[r²SCAN+rVV10] O3 on the GaN(10-10) surface, terminated by F on the outermost Ga and H on the outermost N, one per atom, coverage 1.01 × 10¹⁴ cm⁻², molecular state (remark: not checked against measurements): adsorption energy E_ads (negative = exothermic) = -0.46 eV